Crystal	Symmetry	System	Method	Result
C8H14ClGaN6S2	P-1, no. 2	v(Cl) center	DD-RSH-CAM	transition level above valence band (+1/0) 1.87 eV; transition level below conduction band (+1/0) 1.66 eV; transition level above valence band (0/-1) 3.37 eV; transition level below conduction band (0/-1) 0.16 eV
Bi3O5	P-1	(010) surface, ending in Bi over Bi, O and 2 O	r²SCAN	outer atoms move out from slab middle (Bi) -0.31 Å